Calculated properties

When Mg substituting for Zr in monoclinic zirconia (charge -1, spin 1/2, about C1 symmetry, nucleus: Zr with 7 O at 2.03 to 2.25 Å, 2.2 Å from the atom with the most spin) is calculated with PBEsol on HSE06 geometries (remark: this charge is never the stable one), the ⁹¹Zr quadrupole coupling constant CQ is 12.0 MHz and the net spin within the atom's Voronoi cell is -0.013 electrons.

When a vacant Hf site complexed with a vacant O site in monoclinic HZO in Pc (polar orthorhombic phase, Hf and Zr in alternate (001) planes, charge -1, spin 1/2, on the O site with 2 Hf and 1 Zr at a mean 2.11 Å, about C1 symmetry, nucleus: Zr with 7 O at 2.04 to 2.29 Å, 2.1 Å from the atom with the most spin) is calculated with r2SCAN on HSE06 geometries (remark: this charge is never the stable one), the ⁹¹Zr quadrupole coupling constant CQ is -25.2 MHz and the net spin within the atom's Voronoi cell is -0.015 electrons.